Simulation summary

crystal	space group	theory	mean atomic volume [A^3/atom]
hexagonal Nb2Al	P63/mmc, No. 194	SevenNet-l3i5 (machine-learned potential)	17.4